Simulation summary

InAl₃As₄ (space group P4̄3m, cubic), point defect Cu_In, chemically ordered alloy / r²SCAN / distance from the Cu atom to its nearest neighbour, As (charge -1): 2.41 Å / displacement of the Cu atom from the lattice site (charge -1): 0.01 Å / distance from the Cu atom to its nearest neighbour, As (charge -2): 2.39 Å / displacement of the Cu atom from the lattice site (charge -2): 0.00 Å